SiSn (P63mc) by PBE0 -> theoretical minimum direct band gap 1.507 eV